Computed values

a slab model of the antipolar orthorhombic Pbca Hf0.5Zr0.5O2 (211) surface (free-standing, 5 cation layers) (indexed on a 10.0 × 5.2 × 5.1 Å cell, Hf and Zr in alternate planes, with 3 HF taken up on each face per 90 Å² cell) was studied in r²SCAN+rVV10 (remark: not checked against measurements; sensitive to the arrangement of H; the k-mesh can miss a band edge), where its χ (from bulk CBM, face with higher E_vac) equals 3.45 eV and its bulk-referenced electron affinity (lower-vacuum-level side) equals 2.76 eV.
a free-standing (110) film of 2 cation layers cut from α-PbO2-type (Pbcn) GeO2 (indexed on a 4.3 × 5.3 × 4.8 Å cell, bare) was studied in r²SCAN+rVV10 (remark: not checked against measurements; the k-mesh can miss a band edge), where its depth of the bulk conduction band minimum below the mean vacuum level of the two faces equals 5.53 eV.
a free-standing (001) film of 6 cation layers cut from polar orthorhombic (Pca21) ZrO2 (polar axis c, with 2 × (O replaced by NH) on each face per 27 Å² cell, faces named by its polarization as cut) was studied in HSE06 on r²SCAN+rVV10 geometries (remark: not checked against measurements; the film left that phase as it relaxed, and what it became depends on the search; sensitive to the arrangement of H; the k-mesh can miss a band edge), where its EA (positive polar face) equals 1.18 eV and its Eea (negatively polarised face) equals 1.18 eV.